At the r2SCAN level, Ba2MgPt2 (Ibam) shows a mean atoms-in-molecules (AIM) basin volume for Ba of 29.1 Å³, a mean atoms-in-molecules (AIM) basin volume for Mg of 7.7 Å³ and a mean atoms-in-molecules (AIM) basin volume for Pt of 42.0 Å³.

At the r2SCAN+U level, rhombohedral MgNiCo3O8 (magnesium nickel cobalt oxide) (#166) shows an in-plane (ab) hole effective mass of 1.3 mₑ and a c-axis hole mass mh,c of 14 mₑ.

At the r2SCAN level, triclinic ordered Ge0.0625Si0.9375 (#1) shows a K0 of 95 GPa.

At the r2SCAN level, tetragonal intermetallic Mg12CuIn3 (#123) shows an interband ε2 at 3 eV of 5.9 and an interband ε2 at 5 eV of 1.1.